Calculated properties

formula  space group  method  density of states within about 0.4 eV of the Fermi level [states/eV per atom]
MgScAu2  Fm-3m  WC  0.530